DFT results

formula; space group; case; functional; result
ZrCuSiAs-type ZnLaAsO; -; -; r2SCAN meta-GGA; "shear modulus 42 GPa; Young's modulus 106 GPa"
PbAl2Te4; I422; -; r2SCAN meta-GGA; volume 32.9 Å³ per atom
Pd5AgHg2; I4/mmm; (112) surface; r2SCAN meta-GGA; work function 4.74 eV
magnesium hydroxide bromide; P-3m1; -; HSE06 hybrid DFT; theoretical band gap 2.91 eV